Simulation summary

boron phosphide [No. 194], free-standing 2D crystal, 3-layer stack by DFT (LDA) => ionization potential 5.56 eV